formula  space group  case  functional  remark  result
N4Sr3W  Pmn2_1  N vacancy defect (v_N), Wyck. 2a, frac. coords. 0 0.82 0.14  DD-RSH-CAM  further charges may be stable  (0/+) thermodynamic transition level above the valence band edge 2.97 eV; (0/+) thermodynamic transition level below the conduction band edge 0.85 eV
Ag2Al2TeSe3  C2  Sr on Ag's site  HSE06  -  (0/+) thermodynamic transition level above the valence band edge 2.16 eV; (0/+) thermodynamic transition level below the conduction band edge 0.03 eV
P6Sb4Se18  P2_1/c  substitutional O impurity at the Se site (O_Se), crystallographic site 4e, x/a = 0.43, y/b = 0.14, z/c = 0.38  r2SCAN+rVV10 with HSE06 band edges  further charges may be stable  (0/+) thermodynamic transition level above the valence band edge 0.05 eV; (0/+) thermodynamic transition level below the conduction band edge 2.02 eV; (2-/0) thermodynamic transition level above the valence band edge 1.65 eV; (2-/0) thermodynamic transition level below the conduction band edge 0.42 eV
3C-CSi  F-43m  substitutional O impurity at the C site paired with a Si vacancy defect (O_C–v_Si)  HSE06  -  (0/+) thermodynamic transition level above the valence band edge 1.15 eV; (0/+) thermodynamic transition level below the conduction band edge 1.07 eV; (-/0) thermodynamic transition level above the valence band edge 2.17 eV; (-/0) thermodynamic transition level below the conduction band edge 0.05 eV
orthorhombic CaGe2O5  -  native Ge interstitial (Ge_i)  DD-RSH-CAM  further charges may be stable  (2+/4+) thermodynamic transition level above the valence band edge 3.99 eV; (2+/4+) thermodynamic transition level below the conduction band edge 2.45 eV; (0/2+) thermodynamic transition level above the valence band edge 4.42 eV; (0/2+) thermodynamic transition level below the conduction band edge 2.01 eV
B3HoLi6O9  P2_1/c  O vacancy defect (v_O), crystallographic site 4e, x/a = 0.41, y/b = 0.55, z/c = 0.32  DD-RSH-CAM  4f levels left out  (2-/-) thermodynamic transition level above the valence band edge 8.41 eV; (2-/-) thermodynamic transition level below the conduction band edge 0.71 eV
Zr3TiO8  I-42m  interstitial Ti  r2SCAN with HSE06 band edges  further charges may be stable  (4+/5+) thermodynamic transition level above the valence band edge 0.93 eV; (4+/5+) thermodynamic transition level below the conduction band edge 4.20 eV; (3+/4+) thermodynamic transition level above the valence band edge 3.28 eV; (3+/4+) thermodynamic transition level below the conduction band edge 1.85 eV; (2+/3+) thermodynamic transition level above the valence band edge 3.35 eV; (2+/3+) thermodynamic transition level below the conduction band edge 1.77 eV
HfO4Zr  Pc  substitutional Ti impurity at the Hf site paired with an interstitial H atom (Ti_Hf–H_i), chemically ordered alloy  PBE0  -  (+/2+) thermodynamic transition level above the valence band edge 0.91 eV; (0/+) thermodynamic transition level above the valence band edge 3.73 eV; (2-/0) thermodynamic transition level above the valence band edge 4.64 eV; (3-/2-) thermodynamic transition level above the valence band edge 5.51 eV
Mg3O4Zn  P-43m  substitutional Co impurity at the Mg site (Co_Mg)  HSE06  -  (0/+) thermodynamic transition level above the valence band edge 1.72 eV; (0/+) thermodynamic transition level below the conduction band edge 2.73 eV
wurtzite GaN  -  substitutional S impurity at the N site paired with a native N interstitial (S_N–N_i)  r²SCAN  S_N–N_i(+4) has rearranged away from the named sites; S_N–N_i(+4) may not be converged; the host may rearrange around S_N–N_i(+2)  (2+/4+) thermodynamic transition level above the valence band edge -0.42 eV
InO  I4/mmm  Cl on O's site  HSE06  -  (0/+) thermodynamic transition level above the valence band edge 1.61 eV; (0/+) thermodynamic transition level below the conduction band edge 0.02 eV
BaRh2Si9  C2/c  substitutional As impurity at the Si site (As_Si), crystallographic site 4e, x/a = 0, y/b = 0.75, z/c = 0.25  DD-RSH-CAM  further charges may be stable  (0/+) thermodynamic transition level above the valence band edge 0.17 eV; (0/+) thermodynamic transition level below the conduction band edge 0.00 eV
CdBeTe2  I-42d  Te on Cd's site  DD-RSH-CAM  -  (+/2+) thermodynamic transition level above the valence band edge 0.21 eV; (+/2+) thermodynamic transition level below the conduction band edge 2.80 eV; (0/+) thermodynamic transition level above the valence band edge 0.65 eV; (0/+) thermodynamic transition level below the conduction band edge 2.36 eV; (-/0) thermodynamic transition level above the valence band edge 1.73 eV; (-/0) thermodynamic transition level below the conduction band edge 1.28 eV
3R-WS2  R3m  W on S's site, site 3a at 0 0 0.42  r2SCAN+rVV10 with HSE06 band edges  further charges may be stable  (0/+) thermodynamic transition level above the valence band edge 0.58 eV; (0/+) thermodynamic transition level below the conduction band edge 1.03 eV; (-/0) thermodynamic transition level above the valence band edge 1.45 eV; (-/0) thermodynamic transition level below the conduction band edge 0.16 eV
sinoite (N2OSi2)  -  substitutional F impurity at the O site paired with an O vacancy defect (F_O–v_O)  PBE0  at or just beyond a band edge in HSE06  (3-/2-) thermodynamic transition level above the valence band edge 7.11 eV; (3-/2-) thermodynamic transition level below the conduction band edge 0.25 eV
La2O5Si  P2_1/c  native Si interstitial (Si_i)  HSE06  -  (4-/2-) thermodynamic transition level above the valence band edge 5.76 eV; (4-/2-) thermodynamic transition level below the conduction band edge 0.48 eV
Ca2S4Si  Pnma  S vacancy defect (v_S), 8d site (0.17, 0.54, 0.27)  r2SCAN with HSE06 band edges  further charges may be stable  (+/2+) thermodynamic transition level above the valence band edge 1.49 eV; (+/2+) thermodynamic transition level below the conduction band edge 2.76 eV; (0/+) thermodynamic transition level above the valence band edge 1.84 eV; (0/+) thermodynamic transition level below the conduction band edge 2.42 eV
InLaS3  Pnma  substitutional F impurity at the S site (F_S), multiplicity 4, Wyckoff letter c, fractional position 0.35, 0.25, 0.51  HSE06  -  (0/+) thermodynamic transition level above the valence band edge 1.78 eV; (0/+) thermodynamic transition level below the conduction band edge 0.01 eV
orthorhombic AsCu3S4  -  native Cu interstitial (Cu_i)  r2SCAN with HSE06 band edges  -  (0/+) thermodynamic transition level above the valence band edge 0.67 eV; (0/+) thermodynamic transition level below the conduction band edge 0.27 eV; (-/0) thermodynamic transition level above the valence band edge 0.76 eV; (-/0) thermodynamic transition level below the conduction band edge 0.18 eV
HfS2  Fd-3m  substitutional Cl impurity at the S site (Cl_S)  r2SCAN with HSE06 band edges  Its formation energy is below zero at every Fermi level, so either the crystal takes up this defect in bulk, or a competing phase that would limit it isn't listed  (0/+) thermodynamic transition level above the valence band edge 1.43 eV; (0/+) thermodynamic transition level below the conduction band edge 0.00 eV
ZnIn2Te3Se  P1  Zn vacancy  HSE06  further charges may be stable  (2-/-) thermodynamic transition level above the valence band edge 0.79 eV; (2-/-) thermodynamic transition level below the conduction band edge 0.86 eV
As2GeO4  P2_1/c  substitutional Se impurity at the As site (Se_As), crystallographic site 4e, x/a = 0.38, y/b = 0.14, z/c = -0.0  DD-RSH-CAM  -  (-/+) thermodynamic transition level above the valence band edge 2.50 eV; (-/+) thermodynamic transition level below the conduction band edge 2.49 eV; (3-/-) thermodynamic transition level above the valence band edge 2.55 eV; (3-/-) thermodynamic transition level below the conduction band edge 2.45 eV
P5Y  P2_1/m  interstitial H atom (H_i)  HSE06  -  (0/+) thermodynamic transition level above the valence band edge 0.67 eV; (0/+) thermodynamic transition level below the conduction band edge 0.04 eV
Bi2O9Se3  P2_1/c  interstitial H atom (H_i)  r2SCAN with HSE06 band edges  -  (-/+) thermodynamic transition level above the valence band edge 2.97 eV; (-/+) thermodynamic transition level below the conduction band edge 1.80 eV